According to r2SCAN+rVV10, the etch step (*Ge)2(*GeI)GeI + HF(g) → (*Ge)2GeIF + *GeHI (HF breaking the Ge-Ge dimer bond) on Ge(100)-(2×1) passivated with one I per dimer atom (two per dimer) (1.28 nm^2 surface supercell) has a Ge-F separation at the saddle point (bond formed in the reaction) of 2.00 Å, a Ge-H separation at the saddle point (bond formed in the reaction) of 1.77 Å, an interatomic F-H distance in the activated complex (bond cleaved by the reaction) of 1.15 Å, a Ge–Ge distance at the saddle point, bond broken by the reaction of 3.31 Å and a lower limit of the imaginary vibrational frequency at the transition state of 734 cm-1.